Q: What does r²SCAN give for the SrAu₂InAl(001) surface (P4/nmm) (a half-occupied layer of Au termination above Sr)?
A: The vacuum work function is 3.20 eV.